{"compound": "MgO", "space_group": "Fm-3m", "system": "Pb on Mg's site, charge 0, atom: Mg with 6 O at 1.95 to 2.13 Å, 4.3 Å from the defect", "method": "r²SCAN", "net Bader charge on Mg in the ground state [e]": 1.66, "Bader charge difference Δq of Mg (defective minus pristine crystal) [e]": -0.01}